Calculated properties

1. anatase TiO2(001) hydroxylated to 4.7 terminal OH groups/nm², surface Ti atom (bonded to 5 O, and to C of the adsorbate; 1.5 Å below the adsorbate-free surface's top heavy atom) beside intact adsorbed 1,3-dimethylimidazol-2-ylidene, areal coverage of 0.78 per square nanometer: HSE06 ΔSCF on r2SCAN+rVV10 geometries (remark: the real surface's full reconstruction is left out; its calibration, in a metal, may not carry over; at best metastable, as a reacted form is lower; less sure for a transition metal in a compound) core-level Ti 2p3/2 binding energy (from the vacuum level of the adsorbate-free surface, calibrated to one measured line) 463.59 eV
2. clean TiN(100), surface Ti atom (bonded to 5 N, and to W of the adsorbate; level with the adsorbate-free surface's top heavy atom) beside the adsorbed product of the step W(CO)6 → W(CO)5* + CO*, areal coverage of 0.86 per square nanometer: r2SCAN ΔSCF on r2SCAN+rVV10 geometries (remark: its lab check passed, but had no case like this; the program warned about the relaxation's electronic state; its calibration, in a metal, may not carry over; the product may have lower forms) core-level Ti 2p3/2 binding energy (from the Fermi level, calibrated to one measured line) 455.02 eV